Simulation summary

Compound; Symmetry; Case; Theory; Result
Ag5PO4Te; P4/nmm; substitutional Bi impurity at the Te site (Bi_Te), site fraction 1/4; MS0; "theoretical widest gap in the density of states around EF 0.212 eV; theoretical highest occupied to lowest unoccupied eigenvalue gap 0.000 eV"
LaNdAl2O2Se4; Cm; -; HSE06 hybrid DFT; magnetic moment 0.30 μB/atom
Hf3Ti2Se10; C2/m; atomically thin sheet, 2 monolayers; r²SCAN+D3(BJ)-ATM; valence band maximum below the vacuum level 5.58 eV
CuSi2P3; Cm; -; vdW-DF-C09; average volume per atom 18.1 Å3/atom